Computed values

r2SCAN+rVV10 predicts that a CuPd(110) coating on BeO(11−20) (remark: this method failed a lab check: a work of adhesion's change between two substrates) has an ideal work of separation (W_sep) of 0.89 J/m², a work of adhesion (capped at twice the metal surface energy) of 0.89 J/m² and a Young's contact angle of 123 degrees.
r2SCAN+rVV10 predicts that Aem2 Ta3S2(010) on Fd-3m ZrW2(110) has a separation work of 2.50 J/m², a shortest nearest-neighbour distance across the interface of 2.42 Å and a contact potential difference of 0.85 eV.
r2SCAN+rVV10 gives tetragonal TiH2(101) deposited on orthorhombic Ba2PdF6(111) (remark: this method failed a lab check: work of separation) a separation work of 0.87 J/m².
r2SCAN+rVV10 gives a Pb(111) coating on Ta2O5(100) (remark: this method failed a lab check: a work of adhesion's change between two substrates) an ideal work of separation (W_sep) of 0.42 J/m², a work of adhesion (capped at twice the metal surface energy) of 0.42 J/m² and a Young's contact angle of 95 degrees.